| formula | space group | method | distance to the next valence band [eV] |
|---|---|---|---|
| GaAl<sub>3</sub>N<sub>4</sub> | P-43m | r2SCAN | 0.00 |
| TlCuHfS<sub>3</sub> | Cmcm | r2SCAN | 0.23 |
| Ga<sub>2</sub>O(PO<sub>4</sub>) | P-1 | r2SCAN | 0.72 |
| C<sub>10</sub>H<sub>8</sub>N<sub>2</sub>Se | P-1 | r2SCAN+rVV10 | 0.23 |
| RaTiTeO<sub>6</sub> | P-31c | r2SCAN | 0.20 |
| NdBiO<sub>4</sub> | P2/c | r2SCAN | 0.18 |
| Na3NdEr2Se6 | C2/m | r2SCAN+rVV10 | 0.00 |
| Au2CdAt4 | I-42m | r2SCAN+rVV10 | 0.00 |
| Cs<sub>3</sub>TlO<sub>3</sub> | C2/m | r2SCAN+rVV10 | 0.00 |
| TlTmS<sub>2</sub> | R-3m | r2SCAN+rVV10 | 1.01 |
| Ba<sub>5</sub>Si<sub>2</sub>N<sub>6</sub> | P2<sub>1</sub>2<sub>1</sub>2<sub>1</sub> | r2SCAN | 0.00 |
| FrInP<sub>2</sub>S<sub>7</sub> | C2 | r2SCAN+rVV10 | 0.21 |
| betaII-lithium zinc silicate | - | r2SCAN | 0.08 |
| NaLi<sub>5</sub>F<sub>6</sub> | C2/m | r2SCAN | 0.00 |
| Cs<sub>3</sub>AuSi<sub>4</sub> | Pmmn | r2SCAN | 0.00 |
| Ca4YO(BO3)3 | Cm | r2SCAN | 0.15 |